When bismuth substituting for silicon (Bi_{Si}) in MoSiC₂ in R3m, no. 160 (1 out of 7) is calculated with r2SCAN (remark: doubtful: the average over energy may be far from the value at the Fermi level itself, and can even change the other way), the mean density of states in a window of roughly ±0.4 eV centred on E_F is 0.435 states/eV per atom. When niobium substituting for titanium (Nb_{Ti}) in TiTaC₂ in P4/mmm, no. 123 (1 out of 8) is calculated with MACE-MPA-0 (machine-learned potential), the substitution energy E_sub is 0.77 eV. When the (11-20) surface of BaSrCuO2Br in R3m (4.1 Å film) is calculated with PBE, the E_surf is 0.46 J/m^2. When a 2D sheet of In₄Te₂SeS in Cm, no. 8 (2-layer stack) is calculated with PBE+D3(BJ), the energy of cleavage is 0.33 J/m^2. When a (11-20)-oriented TiNbInC surface in P-6m2, no. 187 (4.7 Å thin film) is calculated with PBEsol (remark: doubtful: it includes the strain energy of another functional's geometry), the E_surf is 2.37 J/m^2. We ran PBEsol on a (0 0 1)-oriented rocksalt CaTe surface in Fm-3m, no. 225 (15.7 Å thin film) and found that its IP is 4.63 eV. We ran LDA on a (0 1 0)-oriented Al₂Se₃ surface in Cc, no. 9 (10.0 Å thin film) (remark: doubtful: it includes the strain energy of another functional's geometry) and found that its E_surf is 0.49 J/m^2. When marcasite FeTe₂ is calculated with LDA, the ΔE_f is -0.16 eV per atom. Experimentally, FeTe2 (Pnnm) has a formation enthalpy of -17.2 kcal/mol (298 K). When bismuth substituting for germanium (Bi_{Ge}) in rhombohedral CsGeBr₃ in R3m, no. 160 (1 out of 7) is calculated with r2SCAN, the theoretical widest DOS gap near the Fermi level E_F is 0.578 eV and the theoretical E_gap (HOMO-LUMO) is 0.000 eV. When beta-ZrNCl is calculated with rev-vdW-DF2, the electron effective mass is 0.86 m_e. When a neutral vacancy on the oxygen sublattice (V_{O}) (next to 1 Ga and 3 Sc) in ScZnGaO₄ in R3m, no. 160 (28-site supercell) is calculated with LDA, the theoretical widest DOS gap near the Fermi level E_F is 2.016 eV and the theoretical E_gap (HOMO-LUMO) is 2.016 eV. When MoMn in Cmmm, no. 65 is calculated with WC (remark: doubtful: it includes the strain energy of another functional's geometry), the ΔE_f is 0.12 eV per atom. We ran PBE on a neutral O interstitial in rock-salt MnO in Fm-3m (32-atom cell) (remark: not the ground state) and found that its mean density of states in a window of roughly ±0.4 eV centred on E_F is 0.558 states/eV per atom, its degree of spin polarisation around E_F is 31.88 %, its net spin magnetization integrated over the cell is 71.76 μB and its maximum spin magnetic moment on a single atom is 4.324 μB. We ran BLYP on a (10-10)-oriented L11 PtCu surface in R-3m, no. 166 (6.2 Å thin film) (remark: doubtful: it includes the strain energy of another functional's geometry) and found that its E_surf is 1.36 J/m^2. When YRh2Si2 in I4/mmm is calculated with PBEsol, the mean density of states in a window of roughly ±0.4 eV centred on E_F is 0.422 states/eV per atom. We ran PBE on a (0 0 1)-oriented Co surface in Fd-3m, no. 227 (7.6 Å thin film) and found that its magnetic moment per atom is 1.80 μB per atom.